Simulation summary

## La2Sn2O7 pyrochlore, Ta dopant on a La site (Ta_{La}), 1 out of 8
rev-vdW-DF2 results
remark: doubtful: the moment doesn't fit the electron count, so bands are partly filled on this k-mesh
total spin moment per cell: 1.75 μB
highest spin moment of any atom: 0.677 μB

## Co2HfSi2 (I4/mmm), Ir dopant on a Hf site (Ir_{Hf}), 20% Ir doping
rev-vdW-DF2 results
N(E) within ~0.4 eV of E_F: 0.564 states/eV per atom

## LaPt3PdB (P-31m), neutral Pt on the B site (Pt_{B}), 36-atom supercell, elemental reference states
PET-OMAD-S (machine-learned potential) results
ΔE_f: 3.03 eV

## Ba7Bi3O2 (I4/mmm), W dopant on a Bi site (W_{Bi}) (9-fold site), 1 out of 6
DFT-PBEsol results
substitution energy: 7.26 eV

## Sc8C2O (C2/m), (110) surface, 5.6 Å film
HSEsol results
remark: doubtful: it includes the strain energy of another functional's geometry
surface formation energy: 1.49 J m⁻²

## Zr3Ir2RhAl3 (P-62m), (10-10) surface, 18.3 Å slab
DFT (LDA) results
N(E) within ~0.2 eV of E_F: 0.664 states/eV per atom

## Ba2V2O7 (C2/m)
r²SCAN+rVV10 results
hole effective mass (harmonic mean over directions): 2.715 m_e

## MgCdSn2O6 (R3)
DFT-PBEsol results
hole effective mass (harmonic mean over directions): 2.127 m_e
G_VRH: 61.05 GPa
polycrystalline Young's modulus (Hill): 160.6 GPa
highest Γ-point phonon frequency of the simulation cell: 609.6 cm^-1
mixing energy relative to CdSnO3 and MgSnO3 in the R-3 structure: 6.114 meV per atom
ν_H: 0.315

## ScAu2Si (Cmcm), (001) surface, 6.9 Å slab
DFT-PBEsol results
average nearest-neighbor distance: 2.544 Å
film thickness measured between the outermost atomic centers: 5.552 Å
shortest interatomic distance: 2.388 Å

## MgFe4Rh5 (P4/mmm), (110) surface, 4.2 Å film
DFT-HSE06 results
remark: doubtful: it includes the strain energy of another functional's geometry
surface formation energy: 2.05 J m⁻²

## YGe2NbO8 (I-4m2), Sb dopant on a Ge site (Sb_{Ge}) (site 1 of 2), 1 out of 6
DFT-r2SCAN results
substitution energy: 3.10 eV

## Y8Zn2In (C2/m), (110) surface, 9.6 Å slab
DFT-HSE06 results
remark: doubtful: it includes the strain energy of another functional's geometry
surface formation energy: 1.08 J m⁻²